amorphous SiO<sub>2</sub> with 4.1 OH groups/nm², surface O atom (bonded to Si, and to C of the adsorbate; 2.3 Å below the adsorbate-free surface's top heavy atom) beside reacted CO2 (inserted into a surface Si-O bond), coverage = 0.69/nm2 by PBEsol ΔSCF on r2SCAN+rVV10 geometries (remark: its lab check passed, but had no case like this; one small patch, and a learned potential made the glass; the surface is metastable, as it has a lower form; other products may be lower) => core-level O 1s binding energy (from the vacuum level of the adsorbate-free surface, calibrated to one measured line) 539.42 eV, core-level O 1s binding-energy shift (relative to the substrate's own line) 1.25 eV